Computed values

According to r2SCAN+rVV10, Ta(NMe2)5 adsorbed on bare NiSi(010), in the setting Pnma, whose b is the shortest axis (associative (non-dissociative) adsorption at 0.44 nm⁻²) (remark: the thin slab distorts; the surface is metastable, as it has a lower form; at best metastable, as a reacted form is lower in r2SCAN+rVV10) has a shortest bond length between an N atom of the adsorbate and an Ni atom of the surface of 2.14 angstrom, a shortest bond length between an N atom of the adsorbate and an Si atom of the surface of 1.98 angstrom, a largest Δr(Ta–N) upon adsorption of 0.210 angstrom, a largest Δr(C–N) upon adsorption of 0.042 angstrom and a largest Δr(C–H) upon adsorption of 0.014 angstrom.